First-principles data

Compound, Space group, Case, Theory, Remark, Result, experiment
ordered Nb3Ga0.5Al0.5, #187, -, MACE-MPA-0 (machine-learned potential), -, atomic volume 17 Å3/atom, -
Bi2CF2, #164, -, SevenNet-0 (machine-learned potential), -, formation energy -0.6 eV atom⁻¹, -
Ti2InTe4, P2/m, -, r2SCAN, -, mass density 5.512 g cm⁻³; mean nearest-neighbor separation 2.864 Å; length of lattice vector a 6.669 Å; cell length b 3.850 Å; lattice parameter c 8.460 Å; lattice angle β of the conventional cell 91.17 degrees, -
TaNb6Co6, #166, -, SevenNet-l3i5 (machine-learned potential), -, G_H 42.65 GPa; VRH Young's modulus 120.0 GPa; elastic stiffness coefficient c11 292.6 GPa; elastic stiffness coefficient c12 178.4 GPa; elastic stiffness coefficient c13 169.8 GPa; elastic stiffness coefficient c33 305.7 GPa, -
Nb4Ir3Pt, #10, at 7.5 GPa, r2SCAN, -, atomic volume 16 Å3/atom, -
CsTmS2, R-3m, "+2% biaxial strain in the (0001) plane, other dimensions held", PBEsol, -, magnetic moment 0.5 μ_B/atom, -
Ni3Al, #65, -, HSE06, -, calculated band gap E_g 0.0 eV, "Ni3Al (Cu3Au type, Pm-3m): band gap = 0 eV (a metal, no gap)"
La6Bi3PS2, #12, -, PET-MAD-S 1.6 (machine-learned potential), without LO-TO splitting, highest phonon wavenumber at q = 0 (without LO–TO splitting) 220 cm-1, -